First-principles data

Formula & Symmetry & Case & Theory & Hole mass (harmonic mean over directions) [m_e] \\
\hline
Mg3Zn3S5Se & P3m1 & -0.75% uniaxial strain along [11-20] & LAK & 0.547 \\